Computed values

Compound, System, Functional, Remark, Result
Be + Mn system (two neutral atoms in free space), "most stable electronic state found, E = 0 for the dissociated atoms", scalar-relativistic CCSD(T), "not checked against measurements; less sure, as one determinant describes the pair poorly", interaction potential at an internuclear distance of 1.3 Å 6.623 eV; interaction potential at an internuclear distance of 1.4 Å 5.013 eV; interaction potential at an internuclear distance of 1.6 Å 3.125 eV; interaction potential at an internuclear distance of 1.8 Å 2.034 eV
gaseous TiI2, name: titanium diiodide, B2GP-PLYP-D3(BJ)//ωB97X-D3(BJ), not checked against measurements, IE_ad 7.74 eV
WF6 adsorbed on bare Ti(0001), "coverage 0.84 per nm², intact", r²SCAN+rVV10, "partly dissociated, with a bond stretched by over 18%; the slab's magnetism is unchecked; the slab's magnetism is probably much exaggerated; at best metastable, as a reacted form is lower in r2SCAN+rVV10", "shortest interfacial F-Ti bond, adsorbate F to substrate Ti 2.21 Å; largest Δr(W–F) upon adsorption 0.383 Å"
bare W(110), "reaction HfCl4 → HfCl3* + Cl* at a full inhibitor layer of diethyl disulfide (bound by Et2S2 → 2 C2H5S*; 2.7 per nm²), 1.48 nm² cell", rev-vdW-DF2//r²SCAN+rVV10, "not checked against measurements; from a constrained structure, not a true saddle; the inhibitors move aside, over an unknown barrier; the top may be a constrained point on the way into the layer", "ΔE_TS (vs. separated reactants) 0.02 eV; ΔE_TS = E_TS(with inhibitor) − E_TS(without inhibitor), best site on each surface 2.64 eV"
hydrogenated a-SiC containing 42 atom % H (Si40C44H60 supercell), "reaction Si-CH3 + H2 → Si-H + CH4 of one molecule with one Si-CH3 bond, at one 1.89 Å bond picked for a low transition state, with the attacked Si bonded to 3 C and 1 Si, and the leaving C to 3 H and 1 Si at angles of 107°, 107° and 119° to the bond", PBE0-D3(BJ) on r²SCAN+rVV10 geometries, "barely checked against measurements; the glass is a bond-switching model; other bonds change too; probably about 0.2 eV too low, to judge by coupled cluster on molecules", E(TS) − E(free molecule) − E(empty glass) 2.62 eV; ΔE‡ relative to the molecule's lowest minimum beside the bond 2.38 eV
Au + Bi system (two neutral atoms in free space), "lowest state identified, spin-unrestricted SCF", scalar-relativistic Hartree-Fock, unlike r2SCAN's, number of excess majority-spin electrons at a distance of 0.6 Å 4
adsorbate-free m-ZrO2(-111), "reaction Zr* + TaF5(g) → [1 Ta in Zr's place, with 1 F adsorbed]* + ZrF4(g) at a top Zr atom (originally bonded to 6 O), surface area of 1.33 nm² per cell", ωB97M-V//r²SCAN+rVV10, not checked against measurements, conversion energy ΔE_conv -0.76 eV
β-PbF2(111), "reaction Pb* + 2 F* + Sn(acac)2(g) → Pb vacancy + PbF(acac)(g) + SnF(acac)(g) at a top Pb atom (originally bonded to 7 F), 1.35 nm² cell", rev-vdW-DF2//r²SCAN+rVV10, r2SCAN+rVV10 missed its lab check on which materials etch; the vacancy's form may be peculiar to r2SCAN+rVV10, overall reaction energy per atom removed 2.77 eV